Simulation summary

r²SCAN run on wurtzite AlN [P63mc], P on Al's site, charge 0 finished: Bader charge of N (mean over 3 atoms 5.0 Å from the defect's centre) = -2.39 e
r²SCAN on r²SCAN+rVV10 geometries run on Si0.5Ge0.5(100)-(2×1) slab whose dimer atoms each carry one H, N atom (in F2N; bonded to 2 F, and to Ge of the surface) of reacted NF3 (split into F2N (on Ge) and F (on Si)), coverage 0.82 per nm² (remark: one random arrangement of the alloy; other products may be lower) finished: Bader charge of N (ground state) = 0.17 e
r²SCAN on r²SCAN+rVV10 geometries run on adsorbate-free hexagonal La2O3(0001), N atom (in C6H18HfN3; bonded to 2 C and Hf; one of 2 alike) of the adsorbed product of the step Hf(NMe2)4 → Hf(NMe2)3* + NMe2*, coverage 0.83 per nm² (remark: the product may have lower forms; a little less sure, as it converged slowly) finished: Bader charge of N (with the core hole, counting its charge) = -1.20 e, adsorbate's gain of Bader electrons with the core hole (which overstates the charge transfer) = 0.19
r²SCAN on r²SCAN+rVV10 geometries run on β-Si3N4(0001) (6.0 NH2/nm², 6.0 NH/nm²), surface N atom (bonded to 2 H, and to Si of the adsorbate; accepting an H bond from N, donating an H bond to N; 1.0 Å above the adsorbate-free surface's top heavy atom) beside reacted SiF2 (turned into F2H2NSi (with NH2 from the slab, on Si)), coverage 0.67 per nm² (remark: other products may be lower) finished: Bader charge of N (ground state) = -1.67 e, Bader charge of N (with the core hole, counting its charge) = -1.42 e
r²SCAN run on anatase TiO2, pair made of N substituting for O and F substituting for O (NO–FO), charge 0, atom: N with 3 Ti at 1.89 to 1.92 Å, part of the defect finished: Bader charge of N (ground state) = -1.33 e
r²SCAN on r²SCAN+rVV10 geometries run on Ru(0001)-(1×1)-H with H in all fcc hollows, N atom (in C8H25MoN4; bonded to 2 C and Mo; N-C 1.45 Å, N-Mo 2.02 Å) of reacted Mo(NMe2)4 (turned into C8H25MoN4 (with H from the slab, on Ru)), coverage 0.99 per nm² (remark: other products may be lower) finished: Bader charge of N (ground state) = -1.19 e, Bader charge of N (with the core hole, counting its charge) = -1.16 e, adsorbate's gain of Bader electrons with the core hole (which overstates the charge transfer) = 0.75
r²SCAN on r²SCAN+rVV10 geometries run on pristine TiN (100) facet, surface N atom (bonded to 5 Ti, and to Co of the adsorbate; 0.1 Å below the adsorbate-free surface's top heavy atom) beside intact adsorbed CoCp(CO)2, coverage 0.86 per nm² (remark: partly dissociated, with a bond stretched by over 18%) finished: Bader charge of N (ground state) = -1.70 e, Bader charge of N (with the core hole, counting its charge) = -1.44 e
r²SCAN on r²SCAN+rVV10 geometries run on pristine Rh(111), N atom (in C6H18N3Si; bonded to 2 C and Si) of reacted SiH(NMe2)3 (split into C6H18N3Si (on Rh) and H (on Rh)), coverage 1.01 per nm² (remark: other products may be lower) finished: Bader charge of N (ground state) = -1.54 e
r²SCAN run on BN [F-43m], C on B's site, charge -1 finished: Bader charge of N (mean over 3 atoms 1.5 Å from the defect's centre) = -1.84 e, Bader charge of B (one atom 1.6 Å from the defect's centre) = 2.11 e, Bader charge of B (mean over 2 atoms 2.2 Å from the defect's centre) = 2.20 e, Bader charge of N (one atom 2.4 Å from the defect's centre) = -2.19 e, Bader charge of N (mean over 3 atoms 2.5 Å from the defect's centre) = -2.21 e, Bader charge of B (mean over 4 atoms 2.6 Å from the defect's centre) = 2.20 e
r²SCAN on r²SCAN+rVV10 geometries run on pristine Mo(110), N atom (bonded to 2 C and Si, and to Mo of the surface) of intact adsorbed SiMe3(NMe2), coverage 0.89 per nm² (remark: at best metastable, as a reacted form is lower) finished: Bader charge of N (ground state) = -1.46 e, Bader charge of N (with the core hole, counting its charge) = -1.32 e, adsorbate's gain of Bader electrons with the core hole (which overstates the charge transfer) = 0.43
r²SCAN on r²SCAN+rVV10 geometries run on pristine RuAl (110) facet, N atom (bonded to 2 C and Ta, and to Ru of the surface; one of 2 alike) of intact adsorbed Ta(NMe2)5, coverage 1.00 per nm² (remark: at best metastable, as a reacted form is lower) finished: Bader charge of N (ground state) = -1.19 e, Bader charge of N (with the core hole, counting its charge) = -1.17 e, adsorbate's gain of Bader electrons with the core hole (which overstates the charge transfer) = 0.70
r²SCAN run on wurtzite GaN [P6_3mc], pair made of H at an interstitial site and O substituting for N (H_i–O_N), charge 0 finished: Bader charge of N (one atom 3.6 Å from the defect's centre) = -1.60 e, Bader charge of Ga (mean over 2 atoms 3.8 Å from the defect's centre) = 1.61 e, Bader charge of N (one atom 4.1 Å from the defect's centre) = -1.62 e